{"compound": "Ti2MnIr2PdAl2", "space_group": "P-4m2", "method": "HSE06 hybrid DFT", "near-Fermi-level density of states (DOS, window half-width ≈ 0.2 eV) [states/eV per atom]": 0.197}
{"compound": "Cu1 Gd2 Zn2", "space_group": "C2/m", "method": "HISS", "near-Fermi-level density of states (DOS, window half-width ≈ 0.2 eV) [states/eV per atom]": 0.576, "spin polarization near E_F [%]": -0.14, "highest spin magnetic moment among all atomic sites [Bohr magnetons]": 7.292}
{"compound": "Co6SiSb", "space_group": "P4/mmm", "method": "DFT (PBEsol)", "near-Fermi-level density of states (DOS, window half-width ≈ 0.2 eV) [states/eV per atom]": 1.414, "spin polarization near E_F [%]": -34.01, "highest spin magnetic moment among all atomic sites [Bohr magnetons]": 0.588}
{"compound": "Hf1 Se4 W1", "space_group": "P2/m", "system": "(001) plane strained biaxially by +1.5%", "method": "r2SCAN meta-GGA", "near-Fermi-level density of states (DOS, window half-width ≈ 0.2 eV) [states/eV per atom]": 0.564}
{"compound": "Cu1 Ir2 Zr3", "space_group": "Cmmm", "system": "ε_[001] = -1.5%, uniaxial", "method": "r2SCAN meta-GGA", "near-Fermi-level density of states (DOS, window half-width ≈ 0.2 eV) [states/eV per atom]": 0.592, "uniaxial tensile stress (negative in compression) [GPa]": -2.377}
{"compound": "Al2 Cu2 Pt1 Ru1", "space_group": "Fmm2", "method": "vdW-DF-C09", "near-Fermi-level density of states (DOS, window half-width ≈ 0.2 eV) [states/eV per atom]": 0.526}
{"compound": "Ru8 W1", "space_group": "I4/mmm", "method": "DFT (PBEsol)", "near-Fermi-level density of states (DOS, window half-width ≈ 0.2 eV) [states/eV per atom]": 1.062, "polycrystalline shear modulus in the Voigt-Reuss-Hill approximation [GPa]": 182.1, "E_VRH [GPa]": 463.4, "stiffness matrix element C11 [GPa]": 622.5, "stiffness matrix element C12 [GPa]": 134.6, "stiffness matrix element C13 [GPa]": 259.9}
{"compound": "Br6 Tl2 W1", "space_group": "Fm-3m", "method": "r2SCAN+SOC", "near-Fermi-level density of states (DOS, window half-width ≈ 0.2 eV) [states/eV per atom]": 0.974}
{"compound": "Ag4 Pd2 Ti1", "space_group": "C2/m", "system": "ε_[010] = -0.5%, uniaxial", "method": "r2SCAN meta-GGA", "near-Fermi-level density of states (DOS, window half-width ≈ 0.2 eV) [states/eV per atom]": 0.443}
{"compound": "S4 Sn2 Te2 Zr1", "space_group": "P-3m1", "system": "ε_[11-20] = -0.75%, uniaxial", "method": "HSE06 hybrid DFT", "near-Fermi-level density of states (DOS, window half-width ≈ 0.2 eV) [states/eV per atom]": 0.181}
{"compound": "C1 Ge6 Si3", "space_group": "R3m", "system": "ε_[0001] = -2%, uniaxial", "method": "r2SCAN meta-GGA", "near-Fermi-level density of states (DOS, window half-width ≈ 0.2 eV) [states/eV per atom]": 0.054, "strain energy per atom [meV/atom]": 5.001, "uniaxial tensile stress (negative in compression) [GPa]": -3.967}
{"compound": "Au1 S1 Sc2", "space_group": "Cmcm", "system": "with the lattice vectors of Sc2CuS", "method": "r2SCAN meta-GGA", "near-Fermi-level density of states (DOS, window half-width ≈ 0.2 eV) [states/eV per atom]": 0.423}